{"formula": "Ca2Ti3O8(1 1 0) slab", "sg": "C2/m, monoclinic", "case": "5.2 Å film", "xc": "HSE06", "calculated band-gap energy [eV]": 4.62}
{"formula": "CdHgTe2", "sg": "Pmn21, orthorhombic", "xc": "HSE06", "calculated band-gap energy [eV]": 0.81}
{"formula": "YSc2N3(1 0 0) slab", "sg": "P4/nmm, tetragonal", "case": "9.8 Å film", "xc": "HSE06", "specific surface energy [J/m²]": 2.44}
{"formula": "Ni6InSb", "sg": "P-6m2", "case": "neutral In-on-Ni antisite (site 1 of 2), 24-atom cell", "xc": "r²SCAN", "electronic DOS in a window of about ±0.4 eV centered on the Fermi energy [states/eV per atom]": 0.692}
{"formula": "MnPt3O8", "sg": "R-3m, rhombohedral", "case": "two-dimensional structure, 1 layer", "xc": "optB88-vdW", "remark": "not the ground state", "maximum local spin moment [Bohr magnetons]": 2.724}
{"formula": "MgY2Te4(1 1 0) slab", "sg": "C2/m, monoclinic", "case": "12.2 Å film", "xc": "r²SCAN", "specific surface energy [J/m²]": 0.51}
{"formula": "Y2Ge2Bi", "sg": "P4/mbm", "case": "Sb substituting for Bi, 1 in 6", "xc": "HSE12s", "electronic DOS in a window of about ±0.4 eV centered on the Fermi energy [states/eV per atom]": 0.449}
{"formula": "Cu2CdSiSSe3(0 1 0) slab", "sg": "Cm, monoclinic", "case": "11.9 Å film", "xc": "N12-SX", "calculated band-gap energy [eV]": 2.07}
{"formula": "Pb2BaBN3", "sg": "P4/mmm", "xc": "r²SCAN", "average volume per atom [Å³ per atom]": 19.1}
{"formula": "MgAl2O4", "sg": "I41/amd", "case": "Fe substituting for Mg, 1 in 4", "xc": "PBEsol", "remark": "doubtful", "calculated largest E_g near the Fermi energy [eV]": 1.745}
{"formula": "Cs2NbSBr5", "sg": "I4mm, tetragonal", "case": "neutral cesium vacancy defect, 36-atom cell", "xc": "LDA", "calculated largest E_g near the Fermi energy [eV]": 1.237, "calculated E_gap (HOMO-LUMO) [eV]": 0.000}
{"formula": "ZrPt4S5Se5", "sg": "Cm, monoclinic", "case": "two-dimensional structure, 2 layers", "xc": "PBEsol", "remark": "doubtful", "electron affinity χ [eV]": 4.99}
{"formula": "MgGaAlSe2Te2", "sg": "P1, triclinic", "case": "bismuth incorporated on the selenium sublattice (site 1 of 2), 1 in 10", "xc": "r2SCAN+D3(BJ)", "remark": "doubtful: it includes the strain energy of another functional's geometry", "substitutional energy [eV]": 2.62}
{"formula": "Ti3Ru4Al(1 0 0) slab", "sg": "I4/mmm, tetragonal", "case": "4.3 Å film", "xc": "PBEsol", "work function φ [eV]": 4.60}
{"formula": "PtCu(1 1 0) slab", "sg": "Pmc21, orthorhombic", "case": "7.9 Å film", "xc": "HSE06", "calculated band-gap energy [eV]": 0.00}
{"formula": "Ga2SnI6", "sg": "R3, rhombohedral", "case": "lead incorporated on the tin sublattice, 1 in 4", "xc": "r2SCAN+D3(BJ)", "a [Å]": 7.391, "c-axis length [Å]": 23.25, "⟨d_NN⟩ (dopant site, 6-fold coordination) [Å]": 3.267, "ΔV/V (per-atom volumes) [%]": 0.398}
{"formula": "Sc2SbSe(0 0 1) slab", "sg": "Pnma, orthorhombic", "case": "6.7 Å film", "xc": "optB88-vdW", "remark": "doubtful: it includes the strain energy of another functional's geometry", "specific surface energy [J/m²]": 1.38}
{"formula": "Ca2PtPd", "sg": "Fm-3m", "xc": "HSE06", "electronic DOS in a window of about ±0.2 eV centered on the Fermi energy [states/eV per atom]": 0.225, "⟨v_F⟩ [10⁵ m/s]": 6.710}
{"formula": "NbCuTe2(0 0 1) slab", "sg": "P21/m, monoclinic", "case": "20.6 Å film", "xc": "MACE-MPA-0 (machine-learned potential)", "specific surface energy [J/m²]": 0.45}
{"formula": "La3Pt4Ge4", "sg": "Immm, orthorhombic", "case": "neutral interstitial germanium, 33-atom cell", "xc": "r²SCAN", "maximum atomic displacement in the host lattice [Å]": 1.173}
{"formula": "Ta5Rh4Pt", "sg": "P4/mmm, tetragonal", "xc": "AM05", "calculated band-gap energy [eV]": 0.00}
{"formula": "Ca2Nb2SnGe", "sg": "Cmcm", "xc": "r²SCAN", "average distance from Sn to its 9 nearest neighbors [Å]": 3.018}
{"formula": "Rb2AgAuH6(1 0 0) slab", "sg": "I4/mmm, tetragonal", "case": "11.7 Å film", "xc": "HSE06", "electron affinity χ [eV]": 1.82}
{"formula": "BaPdCl4(0 1 0) slab", "sg": "Pbcn, orthorhombic", "case": "12.4 Å film", "xc": "r2SCAN+D3(BJ)", "electron affinity χ [eV]": 4.19}